Computed values

[DFT-r2SCAN] AuGa2Se4 (P-42m, no. 111), neutral vacancy on the gallium sublattice, calculated in a cell of 28 atoms: mean outward shift of the defect site's first shell of neighbours = -0.624 Å, largest shift of a host atom = 0.885 Å
[r2SCAN+SOC] Y6C2NTe3 (C2/m, no. 12): density of states within about 0.4 eV of the Fermi level = 0.244 states/eV per atom
[r2SCAN+D3(BJ)] Mo2SSe2Te (C2/m, no. 12): formation energy = -0.69 eV/atom
[rev-vdW-DF2] NbAs2 (niobium diarsenide) (C2/m, no. 12), (110) face, 9.3 Å thick layer (remark: doubtful: it includes the strain energy of another functional's geometry): surface energy = 1.55 J/m2
[GW (G0W0@r2SCAN)] RbLiMoO4 (lithium rubidium molybdate) (Cc, no. 9), substitutional palladium impurity at the lithium site, 1-in-4 replacement: calculated gap between filled and empty levels = 3.264 eV
[WC] Ba4Ta2O9 (P6_3/m, no. 176), substitutional hafnium impurity at the tantalum site, 1-in-4 replacement: net spin moment of the cell = 0.999 μB, largest spin moment on one atom = 0.166 μB
[DFT-r2SCAN] Y5IrZn4 (P4/mmm, no. 123), neutral zinc on the yttrium site (site 3 of 3), calculated in a cell of 40 atoms: density of states within about 0.4 eV of the Fermi level = 0.662 states/eV per atom
[DFT-PBEsol] M'-LuTaO4 (P2/c), V substituting for Ta, 1 in 4: substitution energy = 2.06 eV
[OFR2] Ca4Pt3 (R-3m, no. 166), (10-11) face, 12.4 Å thick layer: work function = 2.64 eV
[DFT-r2SCAN] CaRhZn (C2/m), neutral Rh-on-Zn antisite, 36-atom cell, from the pure elements: formation energy = -0.06 eV
[BLYP] LaIr2Ga2 (P4/nmm), (100) surface, 8.5 Å film: density of states within about 0.2 eV of the Fermi level = 0.505 states/eV per atom
[DFT-HSE06] Ca3Ru4Ge4 (I-43m), Si substituting for Ge, 1 in 12: density of states within about 0.4 eV of the Fermi level = 0.356 states/eV per atom
[HSEsol] Ta4NiP (P4/mcc, no. 124), (101) face, 3.8 Å thick layer: density of states within about 0.2 eV of the Fermi level = 0.543 states/eV per atom
[DFT-r2SCAN] SrFeGa4 (Pmma, no. 51), substitutional aluminum impurity at the gallium site (4-fold site), 1-in-16 replacement (remark: doubtful: a label or description may not fit the structure that was computed): substitution energy = -0.07 eV
[DFT-HSE06] CdO (cadmium monoxide) (Pm-3n, no. 223), (111) face, 7.2 Å thick layer: calculated band gap = 2.26 eV; vs observed: bulk CdO (phase not stated): band gap 0.84 eV (100 K, indirect, thermoreflectance)
[DFT-PBEsol] HgZnTe2 (P3m1), Sb substituting for Te (next to 4 Hg), 1 in 16: substitution energy = 0.69 eV
[HSE03+SOC] IrRhGe4 (I41/amd): calculated band gap = 0.00 eV
[DFT-PBEsol] Rh3Cu5 (R-3m, no. 166), neutral rhodium on the copper site (site 3 of 3), calculated in a cell of 32 atoms: density of states within about 0.4 eV of the Fermi level = 1.013 states/eV per atom
[DFT-r2SCAN] Sc4RhZnGa2 (R-3m, no. 166), neutral gallium on the zinc site, 32-atom cell, μi = μi(pure element): formation energy = -0.31 eV
[DFT-r2SCAN] NbVAl2 (P4/mmm, no. 123), neutral vacancy on the vanadium sublattice, calculated in a cell of 32 atoms: density of states within about 0.4 eV of the Fermi level = 0.577 states/eV per atom
[DFT-HSE06] Ru7CoAl8 (Cmmm, no. 65), neutral cobalt on the ruthenium site (site 1 of 4), 32-atom cell, μi = μi(pure element) (remark: doubtful: it includes the strain energy of another functional's geometry): formation energy = 0.53 eV
[DFT-r2SCAN] CaLaPTe (R3m): lattice constant a = 4.385 Å, lattice constant c = 21.73 Å
[PET-OMAD-S (machine-learned potential)] BaZnIn4 (Cmcm, no. 63): formation energy = -0.29 eV/atom
[optPBE-vdW] Mg12RhIn3 (P4/mmm), Tl substituting for In (site 2 of 2), 1 in 6: density of states within about 0.4 eV of the Fermi level = 0.439 states/eV per atom